DFT results

According to r2SCAN+D3(BJ), Ba₃SiO₅ (tribarium silicate) (space group P4̄3m) has a calculated band gap of 3.5 eV.

At the MS0 level, a neutral Hf vacancy in HfIr4Al3 (space group P4/mmm) (32-atom cell) shows a density of states within about 0.4 eV of the Fermi level of 0.281 states/eV per atom.